First-principles data

Ag2CdSnS3Se [Cm, No. 8], Mg atom occupying an Ag lattice site, 1 in 8 | DFT-HSE06 | calculated E_gap (HOMO-LUMO) 0.000 eV